1. ZrO$_2$ (polar orthorhombic, No. 29) doped with Ge and Sn on 6.25% and 6.25% of the cation sites respectively, stress-free, one quasi-random Zr28Ge2Sn2O64 cell, uniform polarization reversal with oxygen crossing the cation planes, through Pbcm: LDA (remark: not checked against measurements) energy barrier for polarization reversal 133.1 meV per formula unit, total energy change on polarization reversal with the dopant configuration frozen 0.1 meV per formula unit, spontaneous polarization P$_s$ (half the switched charge along c) 78.4 μC cm⁻²
2. HI adsorbed on Pt(111): rev-vdW-DF2 (remark: some starts fell apart, so it may be short-lived) adsorption zero-point energy difference, adsorbed minus free state 0.03 eV, sum of net atomic Bader charges over the adsorbate 0.31 e, work-function difference between the surface with and without the adsorbate, one adsorbate per 1.29 nm² -0.71 eV, highest harmonic wavenumber of the adsorbate 2084 cm-1
3. α-Al$_2$O$_3$ (R-3c), La$_{Al}$–Zn$_{Al}$ center, charge -1, atom: Al with 6 O at 1.84 to 1.98 Å, 2.8 Å from the defect: r²SCAN net Bader charge on Al in the ground state 2.52 e, Al Bader charge variation ΔQ with respect to the perfect lattice 0.00 e
4. cubic diamond (C), Sn$_{C}$–Va$_{C}$ center, charge 0, spin 1, about D3d symmetry, nucleus: Sn with 6 C at 2.09 Å, part of the defect, 2.09 Å from the atom with the most spin: HSE06 (remark: the isotropic part lacks core polarization) A(¹¹⁹Sn) principal value (smallest in magnitude) 1070 MHz, intermediate-magnitude principal value of the ¹¹⁹Sn hyperfine tensor 1123 MHz, tin-119 hyperfine tensor eigenvalue with the largest absolute value 1123 MHz
5. low-density amorphous InGaZnO$_4$ (5.24 g/cm³), O atom (bonded to 1 In and 2 Ga; 2.61 Å from the defect) at an O vacancy with one H 3.1 Å away (charge -1; as H on metal; the missing O was bonded to 1 In, 2 Ga and 1 Zn; the metals nearest to the vacant site are Zn at 1.6 Å, In at 2.0 Å, Ga at 2.3 Å, In at 3.2 Å and Ga at 3.4 Å): r²SCAN (remark: such values missed their lab check; a learned potential made the glass; it may ionize in a larger cell; metals trap two of the electrons, and in HSE06 such forms are almost never as stable as charge +1; the sign means little, as η is near 1) ¹⁷O quadrupole coupling constant (C_Q) 4.75 MHz, η (EFG) 0.95
6. the aqueous cleavage of the Si-H bond of Si(SiH3)2(OH)-H (a cluster model of silicon) by water (helped by NH3), 3 further explicit waters, etchant at 1 mol/L, associative path: ωB97M-V/SMD//B3LYP-D4 (remark: this method missed its lab check; no saddle was found, so a constrained structure stands in for it) electronic energy of the second transition state (Si–H bond breaking) with respect to the isolated reactants 17.9 kJ/mol
7. bare Ge(100), with buckled dimers (p(2×2)), band of the C-H stretch of CH3 bonded to N (the 2nd highest in wavenumber of 3 such; 2 modes per cell) at the reacting site after the step Hf(NMe2)4 → Hf(NMe2)3* + NMe2*, 1.3 nm² cell: r2SCAN+rVV10 (remark: the product may have lower forms) average length of the stretching bonds 1.105 Å, k$_∥$ (Cartesian, interatomic, along the bond) 26.2 eV/Å²
8. the reaction CH3CH2CH2CH2* → CH3CH2CH2CH* + H* on Si/Ti-terminated C54-TiSi2(131) (axes a < b < c): rev-vdW-DF2 C-H bond length in the transition state (breaking bond) 1.93 Å, absolute value of the transition-state imaginary frequency, frozen slab 308 cm-1, net Bader charge of the adsorbate at the transition state -1.45 e, ZPE correction to the forward barrier -0.17 eV